Calculated properties

1. SrZnSn (P6₃/mmc), hole carriers: r2SCAN + spin-orbit coupling (remark: The undoped crystal's own electrons and holes change the coefficient by 10 μV/K or more up to 10²⁰ per cm³ at 300 K, up to 10²⁰ at 600 K and up to 10²⁰ at 900 K, and the second set's often at heavier doping and lower temperature too. Those values, of which some even have their sign reversed, hang on the overlap, and on giving electrons and holes the same relaxation time. r2SCAN can close a real gap. HSE06 gives these bands no gap) maximum PF/τ at 300 K 2.0 ×10¹⁰ W/(m K² s), maximum PF/τ at 600 K 5.8 ×10¹⁰ W/(m K² s), maximum PF/τ at 900 K 13 ×10¹⁰ W/(m K² s)
2. ZnMnAlS₄ (Imma), at T = 300 K: r²SCAN phonon frequency at which cumulative κ_lat reaches 50% of the total 60 1/cm, phonon frequency at which cumulative κ_lat reaches 90% of the total 155 1/cm